Calculated properties

monoclinic cadmium mercury chloride Cd2HgCl6 in C2/m, two-dimensional (2D) nanosheet, 2 layers | DFT-LDA | electron affinity: 5.04 eV
tetragonal tungsten molybdenum oxide WMoO6 in P4mm, substitutional N impurity at the O site (next to 1 W), 4.17% N | DFT (PBEsol) | lattice constant a: 5.314 Å | lattice constant c: 3.963 Å | mean distance from the doped site to its nearest neighbour: 1.803 Å | change in volume per atom: 0.365 %